DFT results

Compound	Space group	Method	R at λ = 450 nm [%]	R at λ = 550 nm [%]	R at λ = 633 nm [%]	R at λ = 650 nm [%]
ZrTiCu	P4/mmm	DFT-r2SCAN	61	62	62	63
SmAsSe	P4/nmm	DFT-r2SCAN	21	38	56	58
Nb2VGa2	P4/mbm	DFT-r2SCAN	50	50	51	52
ordered ScIn0.75Al0.25	P4/mmm, No. 123	DFT-r2SCAN	49	47	48	48
Cu4Au5Ga2	C2/m, No. 12	DFT-r2SCAN	59	64	74	76
YZr2N3	I4/mmm, No. 139	DFT-r2SCAN	9	78	87	88
Ta3Ru5B2	P4/mbm, No. 127	DFT-r2SCAN	57	55	54	53
CoNiAl2	P4/mmm, No. 123	DFT-r2SCAN	39	36	44	45